Computed values

When an In atom (with a share of the trapped electrons; neighbours O at 2.09, 2.13 and 2.36 Å; nearest metal In at 2.74 Å; 2.5 Å from the defect) at an O vacancy holding one H (charge -1; as H on metal; the missing O was bonded to 2 In and 2 Zn; nearest metals Zn at 1.9 Å, In at 2.0 Å, In at 2.5 Å, Zn at 2.8 Å and In at 3.5 Å) in a-InGaZnO4 model prepared by cooling at 270 K/ps is calculated with DFT-r2SCAN (remark: a learned potential made the glass; metals trap two of the electrons, and in HSE06 such forms are almost never as stable as charge +1; includes a lasting rearrangement of the glass), the additional s electron count in the atom's sphere compared with its defect-free value is 0.23.